Calculated properties

We ran PBE on LaYAl2O6 (C2/c) (no spin) and found that its volume is 14 Å³/atom.

We ran r2SCAN on RbOH (Ima2) and found that its volume is 15 Å³/atom.

We ran r2SCAN on Dy(OH)$_{3}$ (P6$_{3}$/m) and found that its volume is 12 Å³/atom.

When CaEuSi$_{2}$O$_{6}$ (Fm$\bar{3}$m) is calculated with r2SCAN, the volume is 10 Å³/atom.

We ran HSE06 on RbBa2Nb3O10 (P1) and found that its volume is 15 Å³/atom.

We ran r2SCAN on RbKCeTaO$_{5}$ (P4/nmm) and found that its volume is 17 Å³/atom.

When YRh$_{3}$Ga$_{2}$ (P$\bar{3}$m1) is calculated with r2SCAN, the volume is 16 Å³/atom.

When Sr$_{2}$Pd$_{3}$O$_{8}$ (C2/m) is calculated with PBE, the volume is 14 Å³/atom.